DFT results

| Compound | System | Theory | Remark | Lower end of the estimated range of log10 of the NiSi(010) versus Si3N4 uptake-rate ratio at 550 °C | Upper limit of log10 of the uptake rate on NiSi(010) over that on Si3N4 at 550 °C |
|---|---|---|---|---|---|
| bare NiSi(010), in the setting Pnma, whose b is the shortest axis versus amorphous Si3N4 with 4.3 NH2 and 4.3 NH per nm² | initial uptake of MoF6 with no inhibitor, at 10 Pa precursor | transition-state theory on optB88-vdW//r²SCAN+rVV10 (no better than guessing on published processes) | r2SCAN+rVV10 missed its lab check on sticking probabilities; first steps on ideal surfaces, not a film's selectivity; one patch of a glass that a learned potential made; the limits are for a further step that takes 1 s or no time; the slab has a lower form; this approach missed its lab check on selectivity; uptake on NiSi(010) may be too high | 1.4 | 2.4 |